Task: estimate the SevenNet-l3i5+D3(BJ) (machine-learned potential) result for trigonal MgCd₃Hg₂S₆ in #156.
Answer: lowest ω_opt(Γ) (< 0 if imaginary) 18.41 cm^-1